Calculated properties

LuBiO3 (Pnma)
functional: r²SCAN+rVV10
E_f: -2.6 eV per atom